Sc₃Fe₂Si₃ [Cmcm, No. 63] by r2SCAN meta-GGA => V/N 16.0 Å³/atom
NaOH·H₂O [Pmm2, No. 25] by r²SCAN+rVV10 => net magnetization 0.00 Bohr magnetons per atom
NaReO₃ [P2₁/c, No. 14] by r2SCAN meta-GGA => V/N 10.9 Å³/atom
K₂NiSe₂ [Ibam, No. 72] by r2SCAN meta-GGA => formation energy per atom -0.96 eV atom⁻¹
U₂V₃P [P6₃/mmc, No. 194] by r2SCAN meta-GGA => net magnetization 0.00 Bohr magnetons per atom
Mn2(SO4)3 [Pbcn] by r²SCAN+U => formation energy per atom -1.65 eV atom⁻¹ [expt.: Mn2(SO4)3 (phase not stated): formation enthalpy = -635 kcal/mol (298 K)]
LaC₉ [C2/m, No. 12], spin-unpolarized by r²SCAN+rVV10 => formation energy per atom -0.10 eV atom⁻¹
BaMn₂P₂ [I4/mmm, No. 139] by r²SCAN+rVV10 => ρ 4.91 g/cc, cohesive energy 4.31 eV atom⁻¹